Calculated properties

CsBa$_2$Ta$_3$O$_{10}$ (P4/mmm), tungsten dopant on a tantalum site, site multiplicity 2, Wyckoff letter h, frac. coords 0.5 0.5 0.21 | r2SCAN with HSE06 band edges (remark: further charges may be stable) | unpaired electron count at charge +1 0.00 | unpaired electron count at charge 0 1
(20$\bar{1}$) Cu$_2$IrO$_5$ surface (C2/c), top layer O, then O and Cu and, on the other side, top layer 2 O, then O and Cu | r2SCAN | average surface energy of the two slab faces 0.93 J m-2 | half the trace of the mean surface stress tensor (tensile positive) -0.1 N/m
2H-CuInO$_2$ (P6$_3$/mmc), chromium dopant on a copper site | r2SCAN with HSE06 band edges | transition level ε(+/0) measured from the VBM 1.20 eV | transition level ε(+/0) measured down from the CBM 0.48 eV
(01$\bar{1}$2) 15R-ZnS surface, top layer half a layer of Zn, then S, Zn and S, from the bulk band edges | HSE06 | VBM depth below vacuum 6.82 eV; vs lab value: ZnS (phase not stated): ionisation energy = 7.5 eV